Calculated properties

## monoclinic HfO2 (space group No. 14), (Y(Hf)–Sn(Hf)) defect complex, charge 0, spin 1/2, about C1 symmetry, nucleus: Y with 7 O at 2.15 to 2.39 Å, part of the defect, 4.5 Å from the atom with the most spin
r²SCAN on HSE06 geometries results
Voronoi spin population of the atom: 0.008 electrons

## cubic diamond (C), Ni(C) center, charge -2, spin 1, about C3v symmetry, nucleus: C with 4 C at 1.48 to 1.55 Å, 2.63 Å from the atom with the most spin, mean of 3 alike
r²SCAN on HSE06 geometries results
Voronoi spin population of the atom: -0.005 electrons

## 3C-SiC, (C(Si)–C(Si)) defect complex, 3C polytype, charge +1, spin 1/2, about Cs symmetry, nucleus: Si with 4 C at 1.88 to 1.92 Å, 4.3 Å from the atom with the most spin
HSE06 results
Voronoi spin population of the atom: 0.011 electrons
PAW-sphere s spin population of the atom: 0.002 electrons
integrated p spin density inside the atomic PAW sphere: 0.005 electrons
d contribution to the site's PAW-sphere spin magnetisation: 0.001 electrons

## diamond cubic Si, Cl(i) center, charge 0, spin 1/2, about C2 symmetry, nucleus: Si with 4 Si at 2.34 to 2.36 Å, 5.43 Å from the atom with the most spin, mean of 2 alike
HSE06 results
remark: the cell is far too small for this state; sensitive to the k-mesh
Voronoi spin population of the atom: 0.009 electrons
PAW-sphere s spin population of the atom: 0.002 electrons
integrated p spin density inside the atomic PAW sphere: 0.002 electrons

## HfSiO4 (space group I41/amd), Y on Hf's site next to a vacancy of O, charge 0, spin 1/2, about Cs symmetry, nucleus: Y with 7 O at 2.17 to 2.36 Å, part of the defect, 3.66 Å from the atom with the most spin
HSE06 results
remark: this charge is never the stable one
Voronoi spin population of the atom: 0.065 electrons
PAW-sphere s spin population of the atom: 0.002 electrons
integrated p spin density inside the atomic PAW sphere: 0.013 electrons
d contribution to the site's PAW-sphere spin magnetisation: 0.017 electrons
f component of the site's PAW-sphere spin magnetisation: 0.002 electrons

## zinc-blende Si0.5Ge0.5, Mn(i) center, an ordered alloy, charge +1, spin 2, about C3v symmetry, nucleus: Si with 1 Mn at 2.40 Å and 4 Ge at 2.40 to 2.47 Å, 2.4 Å from the atom with the most spin
PBEsol on HSE06 geometries results
Voronoi spin population of the atom: 0.051 electrons

## beta-Si3N4 (space group P63/m), Hg on Si's site, charge -1, spin 1/2, about Cs symmetry, nucleus: Si with 4 N at 1.66 to 1.75 Å, 4.17 Å from the atom with the most spin, mean of 2 alike
r²SCAN on HSE06 geometries results
Voronoi spin population of the atom: 0.003 electrons

## zinc-blende InP (space group No. 216), Si(P) center, charge 0, spin 1/2, about Cs symmetry, nucleus: P with 4 In at 2.55 to 2.57 Å, 4.16 Å from the atom with the most spin
r²SCAN on HSE06 geometries results
remark: sensitive to the k-mesh
Voronoi spin population of the atom: 0.026 electrons

## hexagonal GaN, (Mg(Ga)–F(N)) defect complex, charge 0, spin 1/2, about C1 symmetry, nucleus: F with 1 Mg at 1.99 Å and 2 Ga at 2.02 to 2.03 Å, part of the defect, 2.69 Å from the atom with the most spin
r²SCAN on HSE06 geometries results
remark: this charge is never the stable one
Voronoi spin population of the atom: 0.121 electrons

## cubic Y2O3 (space group No. 206), (H(i)–Hf(Y)) defect complex, charge -1, spin 1/2, on the Y site with 6 O at a mean 2.28 Å, about C1 symmetry, nucleus: Y with 6 O at 2.27 to 2.36 Å, 3.81 Å from the atom with the most spin
DD-PBE0 on HSE06 geometries results
Voronoi spin population of the atom: 0.129 electrons

## monoclinic ZrO2 (space group No. 14), Rh(Zr) center, charge -2, spin 1/2, about C1 symmetry, nucleus: Rh with 5 O at 2.02 to 2.19 Å, part of the defect and with the most spin
PBEsol on HSE06 geometries results
remark: this charge is never the stable one
Voronoi spin population of the atom: 0.743 electrons

## Si2N2O (space group Cmc21), C on N's site next to C on N's site, charge -1, spin 1/2, about C1 symmetry, nucleus: C with 3 Si at 1.75 to 1.76 Å, part of the defect, 2.82 Å from the atom with the most spin
r²SCAN on HSE06 geometries results
Voronoi spin population of the atom: 0.208 electrons

## rutile SnO2 (space group No. 136), (Ga(Sn)–Ga(Sn)) defect complex, charge -1, spin 1/2, about Cs symmetry, nucleus: Sn with 6 O at 2.04 to 2.18 Å, 2.18 Å from the atom with the most spin
PBEsol on HSE06 geometries results
Voronoi spin population of the atom: -0.006 electrons

## zinc-blende GaAs (space group F-43m), As on Ga's site next to Te on As's site, charge 0, spin 1/2, about C3v symmetry, nucleus: Te with 3 Ga at 2.63 Å, part of the defect, 3.43 Å from the atom with the most spin
HSE06 results
Voronoi spin population of the atom: 0.021 electrons
PAW-sphere s spin population of the atom: 0.001 electrons
integrated p spin density inside the atomic PAW sphere: 0.008 electrons
d contribution to the site's PAW-sphere spin magnetisation: 0.002 electrons

## ordered Hf0.5Zr0.5O2 (space group No. 7), (Ga(Hf)–F(O)) defect complex, polar orthorhombic phase, Hf and Zr in alternate (001) planes, charge +1, spin 1/2, on the O site with 2 Hf and 1 Zr at a mean 2.11 Å, about C1 symmetry, nucleus: F with 1 Hf at 2.08 Å and 1 Zr at 2.21 Å, part of the defect, 2.66 Å from the atom with the most spin
PBEsol on HSE06 geometries results
remark: a lower, rearranged state exists
Voronoi spin population of the atom: 0.004 electrons

## α-quartz SiO2 (space group No. 154), (Va(Si)–S(O)) defect complex, charge +1, spin 1/2, about C1 symmetry, nucleus: Si with 4 O at 1.58 to 1.82 Å, part of the defect, 5.61 Å from the atom with the most spin
HSE06 results
remark: this charge is never the stable one
Voronoi spin population of the atom: 0.000 electrons

## wurtzite AlN (space group No. 186), (Ti(Al)–Li(Al)) defect complex, charge +1, spin 1, about C1 symmetry, nucleus: Al with 4 N at 1.86 to 1.89 Å, 1.89 Å from the atom with the most spin
PBEsol on HSE06 geometries results
remark: the ground state is unsure
Voronoi spin population of the atom: 0.000 electrons

## β-Ga2O3 (space group C2/m), Be on Ga's site next to Cl on O's site, charge +1, spin 1/2, on the Ga site with 4 O at a mean 1.84 Å and the O site with 3 Ga at a mean 1.91 Å, about C1 symmetry, nucleus: Ga with 4 O at 1.82 to 1.94 Å, 1.94 Å from the atom with the most spin
HSE06 results
Voronoi spin population of the atom: -0.006 electrons
PAW-sphere s spin population of the atom: -0.003 electrons
integrated p spin density inside the atomic PAW sphere: -0.007 electrons
d contribution to the site's PAW-sphere spin magnetisation: 0.003 electrons

## hexagonal La2O3, Mn(La) center, charge -1, spin 5/2, about C3v symmetry, nucleus: La with 7 O at 2.35 to 2.81 Å, 5.52 Å from the atom with the most spin
r²SCAN on HSE06 geometries results
Voronoi spin population of the atom: 0.003 electrons